DFT results

tetragonal Tm2CuO4 (space group I4/mmm) by r²SCAN (remark: 4f levels left out) => calculated bandgap 0.35 eV
tetragonal ThAu2Si2 (space group I4/mmm) by r²SCAN => electron-phonon resistivity at 300 K 30.4 micro-ohm cm
K2Al2Sb2O7 (space group P-3m1) by r²SCAN => CBM effective mass 0.73 m_e
hexagonal Y3Ru3SiAs2 (space group P-62m) by r²SCAN => E_form -1.08 eV per atom